Computed values

Experimentally, ZnS (phase not stated) has an electron affinity of 3.9 eV (300 K). When the (10-10) surface of 10H-ZnS in P63mc (ending in Zn3S3 over Zn4S4, from the bulk band edges) is calculated with DFT (r2SCAN), the electron affinity (EA) is 3.8 eV.

We ran DFT (r2SCAN) on a random alloy of Zn0.857Sn0.143Se in F-43m (remark: The cell didn't keep the structure that is given, since its atoms moved up to 1.5 Å from their sites, so its values are those of a distorted form) and found that its mixing enthalpy ΔH_mix is 29.5 meV atom⁻¹, its ΔH_mix/[x(1 − x)] is 0.481 eV per shared site, its volumetric mass density is 5.26 g/cc and its volume expansion relative to Vegard's rule is -2.3 %.

When a Si antisite on the Mg site (Si_Mg) in tetragonal MgCdSi2As4 in I-4 (in the growth that favours it most) is calculated with r2SCAN with HSE06 band edges, the defect formation energy at mid-gap is 1.72 eV.

When a random alloy of Ba0.233Sr0.767S3 in P-421m is calculated with r2SCAN+rVV10, the cell volume per atom is 23 Å³ per atom.